DFT results

PBEsol gives substitutional gold on the nickel site (Au_Ni) (site 2 of 4) in MnFe6Ni7 [P4/mmm, No. 123] (14.3% Au doping) (remark: doubtful) a net μ_spin per cell of 22 μ_B.
PBEsol gives Ag substituting for Mo in wolframite-type MgMoO4 [P2/c] (12.5% Ag) a net μ_spin per cell of 1 μ_B and a largest on-site spin moment of 0.357 μ_B.
r2SCAN gives a neutral cesium vacancy (V_Cs) in Cs2PbCl2At2 [I4/mmm, No. 139] (periodic cell with 35 atoms) (remark: doubtful) a net μ_spin per cell of 0.498 μ_B and a largest on-site spin moment of 0.082 μ_B.
TASK predicts that Zn substituting for Co in Sc3Co2Pd [P4/mmm] (1 in 8) (remark: doubtful) has a net μ_spin per cell of 2.325 μ_B.
PBEsol predicts that substitutional mercury on the aluminum site (Hg_Al) in ScAlN2 [Pmc21, No. 26] (1 out of 8) (remark: doubtful: the moment doesn't fit the electron count, so bands are partly filled on this k-mesh) has a net μ_spin per cell of 0.726 μ_B and a largest on-site spin moment of 0.136 μ_B.
PBEsol gives a neutral arsenic vacancy (V_As) in B4P2AsSb [P-4m2, No. 115] (periodic cell with 32 atoms) a net μ_spin per cell of 0.998 μ_B and a largest on-site spin moment of 0.095 μ_B.
r2SCAN+rVV10 gives a neutral strontium antisite on the manganese site (Sr_Mn) in Sr2MnSi2O7 melilite (periodic cell with 48 atoms) a net μ_spin per cell of 15 μ_B and a largest on-site spin moment of 4.185 μ_B.
optPBE-vdW gives a neutral fluorine vacancy (V_F) (site 1 of 3) in MgB2F8 [C2/m, No. 12] (periodic cell with 33 atoms) a net μ_spin per cell of 1.001 μ_B and a largest on-site spin moment of 0.280 μ_B.